Simulation summary

r2SCAN+rVV10 predicts that monolayer Ga2S3 in the α-In2Se3 structure (relaxed from a polar start, fourfold metal below and sixfold above) (remark: not checked against measurements) has a shortest Ga-S distance (Ga with 4 neighbors) of 2.19 Å, a longest Ga-S distance (Ga with 4 neighbors) of 2.32 Å, a shortest Ga-S distance (Ga with 6 neighbors) of 2.36 Å and a longest Ga-S distance (Ga with 6 neighbors) of 2.59 Å.